Within GGA-PBEsol, the monoclinic hafnium oxide (001) surface (10.4 Å thick film) is found to have a computed E_gap of 3.75 eV. In the lab, bulk HfO2 (monoclinic, P21/c) shows a band gap of 6.0 eV (approximate). The (010) surface of TaNbC2 (R-3m) (7.9 Å film) was studied in PET-OMat-S (machine-learned potential), where its surface energy equals 2.84 J/m2. the BaPb (010) surface (Cmcm) (6.5 Å thick film) was studied in PW91, where its workfunction equals 2.04 eV. Within DFT-LDA, CoNiSi4 (P4/mmm) (-1% biaxial strain in the (001) plane) is found to have an electronic DOS in a window of about ±0.4 eV centered on the Fermi energy of 0.190 states/eV per atom. Within GGA-PBE, the NiFe (11-20) surface (R-3m) (6.3 Å thick film) is found to have a surface energy of 2.22 J/m2. A two-dimensional crystal of 1T-platinum diselenide (P-3m1) (3L) was studied in PBE+D3(BJ), where its mean nearest-neighbour (NN) spacing equals 2.520 Å, its out-of-plane distance between the outermost atoms equals 12.41 Å and its mean interlayer spacing ⟨d⟩ equals 4.899 Å. Within r²SCAN, Sn2AsP (P4/mmm) is found to have a transverse wave speed cT in a polycrystalline solid of 2.473 km s⁻¹ and a Debye temperature (elastic) of 290.3 K. Within GGA-PBE, the (110) surface of HfTiO4 (hafnium titanate) (I41/amd) (9.6 Å thick film) is found to have an ionization potential (IP) of 7.47 eV. the Hg3Zn2CdS3Se3 (10-10) surface (P31m) (18.5 Å thick film) was studied in r2SCAN+rVV10, where its ionization potential (IP) equals 5.82 eV. The (10-10) surface of Ca2NH (calcium nitride hydride) (P-3m1) (15.0 Å thick film) was studied in HSE06@PBE, where its electron affinity equals 1.30 eV. the PdSn4 (001) surface (Ccce) (9.6 Å thick film) was studied in PET-OMat-S (machine-learned potential), where its surface energy equals 0.56 J/m2. the Fe2GaN3 (010) surface (Imm2) (18.9 Å thick film) was studied in GGA-PBE (remark: doubtful), where its electronic DOS in a window of about ±0.2 eV centered on the Fermi energy equals 0.554 states/eV per atom. Within GGA-PBE, the (10-11) surface of LaAl2Pb2 (P-3m1) (10.9 Å film) is found to have a mean nearest-neighbour (NN) spacing of 2.946 Å, a distance between the top and bottom atomic planes of the slab of 9.027 Å and a minimum interatomic distance of 2.864 Å. Within GGA-PBE, the La2ScAlO6 (11-20) surface (R-3) (11.2 Å thick film) is found to have a computed lowest direct band-gap energy E_dir of 3.906 eV. gamma-gallium selenide was studied in SevenNet-0+D3(BJ) (machine-learned potential), where its formation energy from the elements equals -0.58 eV per atom. Experiment gives GaSe (phase not stated) a formation enthalpy of -146.4 kJ/mol (298 K). Within GGA-PBEsol, B2 MgY (Pm-3m) is found to have a computed E_gap of 0.00 eV.